Computed values

MACE-MPA-0 (machine-learned potential) gives ordered Sn$_{0.2}$Si$_{0.8}$C (I-4m2, No. 119) ((001)-plane biaxial strain: -1.5%) an energy relative to the unstrained cell of 4.903 meV/atom and a mean in-plane stress, positive in tension of -4.614 GPa.